{"compound": "barium magnesium fluoride (Ba2MgF6)", "space_group": "I4/mmm", "system": "(100)-oriented surface, 8.0 Å thick", "method": "HSE", "mean distance to the nearest neighbour [Å]": 2.204, "distance between the film's outermost nuclei [Å]": 6.717, "shortest distance between two atoms [Å]": 1.906}
{"compound": "CuGaOS", "space_group": "P21/c", "system": "(001)-oriented surface, 5.9 Å thick", "method": "HSE", "mean distance to the nearest neighbour [Å]": 1.998, "distance between the film's outermost nuclei [Å]": 6.153, "shortest distance between two atoms [Å]": 1.767}
{"compound": "Yb-Zn-Pb compound YbZnPb", "space_group": "P63mc", "system": "(10-10)-oriented surface, 12.2 Å thick", "method": "r²SCAN", "mean distance to the nearest neighbour [Å]": 2.916, "distance between the film's outermost nuclei [Å]": 11.29, "shortest distance between two atoms [Å]": 2.814}
{"compound": "LaBS3", "space_group": "P21/m", "system": "(100)-oriented surface, 5.0 Å thick", "method": "HSE", "mean distance to the nearest neighbour [Å]": 2.009, "distance between the film's outermost nuclei [Å]": 3.520, "shortest distance between two atoms [Å]": 1.793}
{"compound": "Li2O", "space_group": "P42/mnm", "system": "(101) surface, 10.0 Å film", "method": "HSE", "mean distance to the nearest neighbour [Å]": 1.849, "distance between the film's outermost nuclei [Å]": 8.664, "shortest distance between two atoms [Å]": 1.777}
{"compound": "calcium iridium gallium silicide (CaIr2GaSi)", "space_group": "P4/nmm", "system": "(100)-oriented surface, 8.2 Å thick", "method": "r²SCAN", "mean distance to the nearest neighbour [Å]": 2.517, "distance between the film's outermost nuclei [Å]": 6.309, "shortest distance between two atoms [Å]": 2.328}
{"compound": "Au-Cu compound Au2Cu", "system": "(001) thin film, ca. 11 Å thick, outermost gold exchanged for silver", "method": "GGA-PBEsol", "mean distance to the nearest neighbour [Å]": 2.661, "height between the outermost atoms [Å]": 9.253, "distance from a replaced site to the nearest atom of the rest of the film [Å]": 2.655}
{"compound": "Ru-Pt compound Ru5Pt4", "space_group": "I4/mmm", "system": "(001)-oriented surface, 3.8 Å thick", "method": "r²SCAN", "mean distance to the nearest neighbour [Å]": 2.508, "distance between the film's outermost nuclei [Å]": 2.092, "shortest distance between two atoms [Å]": 2.438}
{"compound": "vanadium selenide (V2Se3)", "space_group": "C2/m", "system": "2D sheet, number of layers: 1", "method": "r2SCAN+D3(BJ)", "mean distance to the nearest neighbour [Å]": 2.460, "height between the outermost atoms [Å]": 4.448, "lattice constant a [Å]": 3.196, "lattice constant b [Å]": 18.66}
{"compound": "V-Ni compound VNi", "space_group": "P4/nmm", "system": "(100)-oriented surface, 8.8 Å thick", "method": "r²SCAN", "mean distance to the nearest neighbour [Å]": 2.400, "distance between the film's outermost nuclei [Å]": 7.209, "shortest distance between two atoms [Å]": 2.364}
{"compound": "rubidium mercury thallium chloride (RbHgTlCl6)", "space_group": "P312", "system": "(11-20)-oriented surface, 13.6 Å thick", "method": "GGA-PBEsol", "mean distance to the nearest neighbour [Å]": 2.522, "distance between the film's outermost nuclei [Å]": 13.35, "shortest distance between two atoms [Å]": 2.298}
{"compound": "Mg-Ir-Co-Al compound MgIrCoAl", "space_group": "F-43m", "system": "(110)-oriented surface, 16.8 Å thick", "method": "GGA-PBEsol", "mean distance to the nearest neighbour [Å]": 2.535, "distance between the film's outermost nuclei [Å]": 15.52, "shortest distance between two atoms [Å]": 2.456}